Computed values

[r2SCAN+rVV10] Na3Nd2YTe6 (C2/m): energy separation ΔE to the next valence band = 0.00 eV
[r²SCAN] NbPd9Sn2 (P4/mmm): CIELAB lightness L* = 84, CIELAB red-green coordinate a* = -3, CIELAB b* = 6, chroma C* = 6
[r²SCAN] Co3Pd2Ga8 (Cmmm): n(Co 3d) per atom summed over filled states = 8.0, centre of gravity of the occupied Co 3d states with respect to the Fermi energy = -1.64 eV, n(Pd 4d) per atom summed over filled states = 9.2, centre of gravity of the occupied Pd 4d states with respect to the Fermi energy = -4.01 eV, n(Ga 4s) per atom summed over filled states = 1.1, centre of gravity of the occupied Ga 4s states with respect to the Fermi energy = -7.04 eV
[r2SCAN+rVV10 shifted to the HSE06 gap] SrLa2Se4 (Fd-3m): n(0) = 2.25, clamped-ion dielectric permittivity ε(∞) = 5.07, n(589 nm) = 2.39, νd = 11, photon energy at which the direct absorption coefficient reaches 1 μm⁻¹ = 3.29 eV, computed optical absorption onset relative to Eg = 0.21 eV
[r2SCAN+rVV10] Rb6VP4 (P63mc): plasma frequency = 0.49 eV, Fermi velocity vF (rms) = 0.55 ×10⁵ m/s, ρλ = 130 ×10⁻¹⁶ Ω m², lowest Drude plasma frequency = 0.45 eV, ωp,max = 0.57 eV, electrical resistivity times electron mean free path (ρ·λ) for transport along the best axis = 100 ×10⁻¹⁶ Ω m²
[r²SCAN] Sr2Ag2RuO6 (C2/m): n(Ag 4d) per atom summed over filled states = 9.7, centre of gravity of the occupied Ag 4d states with respect to the Fermi energy = -2.85 eV, n(Ru 4d) per atom summed over filled states = 5.4, centre of gravity of the occupied Ru 4d states with respect to the Fermi energy = -4.74 eV, n(O 2p) per atom summed over filled states = 5.0, centre of gravity of the occupied O 2p states with respect to the Fermi energy = -2.87 eV
[r²SCAN] BaMg2Zn (Cmcm): partial DOS of Ba 5d states at EF per eV and Ba atom = 1.13, partial DOS of Zn 3d states at EF per eV and Zn atom = 0.004
[r²SCAN] BaPtO3 (C2/m): mean atomic volume = 15.4 Å³ per atom
[r²SCAN] CePtAl4Ge2 (R-3m): E_form = -0.75 eV per atom
[r2SCAN+rVV10] Rb2Hg2PdBr4Cl4 (C2/m): n(Rb 4p) per atom summed over filled states = 6.0, centroid of the occupied Rb 4p PDOS (E_VBM = 0) = -9.48 eV, n(Hg 5d) per atom summed over filled states = 9.9, centroid of the occupied Hg 5d PDOS (E_VBM = 0) = -6.22 eV, n(Pd 4d) per atom summed over filled states = 8.8, centroid of the occupied Pd 4d PDOS (E_VBM = 0) = -1.51 eV
[r²SCAN] Nb6O13 (C2/m) (remark: metallic, and in good metals electrons carry most of the heat): bulk-to-shear modulus ratio = 3.21, longitudinal sound velocity vL = 7.12 km/s, shear sound velocity = 3.34 km/s, mean acoustic wave velocity = 3.76 km/s, ΘD = 469 K, minimum lattice contribution to the thermal conductivity = 1.3 W m⁻¹ K⁻¹
[r²SCAN] Hf2AsPS2 (Imm2): λ_dip (reflectance) = 720 nm, R_min at the reflectivity dip = 33 %
[r2SCAN+rVV10] C13H14O3S (P-1): convex hull distance ΔE_hull = 151 meV/atom, cohesive energy (E_coh) = 4.90 eV per atom, crystal density = 1.44 g/cm^3
[r²SCAN] TaNi3Zn2 (P4/mmm): Fermi-level DOS including spin-orbit effects = 0.52 per eV per atom, cohesive energy including spin-orbit coupling = 4.26 eV per atom
[r2SCAN+U] Sr2FeMoO6 (P21/c): avg. Bader vol. (Sr) = 15.7 Å3, avg. Bader vol. (Fe) = 7.5 Å3, avg. Bader vol. (Mo) = 9.0 Å3, avg. Bader vol. (O) = 12.6 Å3
[r²SCAN] Sr2Al2Si3 (C2/m): n(Al 3p) per atom summed over filled states = 2.0, centre of gravity of the occupied Al 3p states with respect to the Fermi energy = -3.91 eV, n(Si 3p) per atom summed over filled states = 3.5, centre of gravity of the occupied Si 3p states with respect to the Fermi energy = -2.04 eV